Computed values

amorphous form of InGaZnO4, In atom (neighbours O at 2.08, 2.10, 2.14, 2.17 and 2.20 Å; nearest metal Ga at 3.04 Å; 5.9 Å from the defect) at an O vacancy holding one H (charge 0; as H on metal; the missing O was bonded to 1 In, 1 Ga and 1 Zn; nearest metals Ga at 1.8 Å, In at 2.0 Å, Zn at 2.5 Å, Zn at 2.8 Å and Ga at 3.6 Å) by LAK on r2SCAN geometries (remark: not checked against measurements; a learned potential made the glass; it may ionize in a larger cell; the isotropic part lacks core polarization; this form is never the stable one in HSE06) => ¹¹⁵In isotropic hyperfine coupling constant 87.0 MHz, principal ¹¹⁵In hyperfine coupling constant of least magnitude 86.0 MHz, intermediate-magnitude principal value of the ¹¹⁵In hyperfine tensor 86.0 MHz, largest-magnitude principal value of the ¹¹⁵In hyperfine tensor 90.0 MHz